First-principles data

In$_{7}$Pt$_{2}$Sc [I4/mmm]; r²SCAN; nearest neighbours (Pt–In): 2.74 Å; nearest neighbours (Sc–In): 3.13 Å
Sr(OH)F [Pmn21]; r²SCAN; nearest neighbours (O–H): 0.97 Å; nearest neighbours (H–F): 1.89 Å; nearest neighbours (Sr–F): 2.47 Å